DFT results

compound & space group & functional & remark & ΔH$_{mix}$ relative to ScRhTe (F-43m) and ScRhS (F-43m) [meV per atom] \\
\hline
Sc2Rh2TeS & P-4m2 & HSE06 hybrid DFT & doubtful: it includes the strain energy of another functional's geometry & 50.11 \\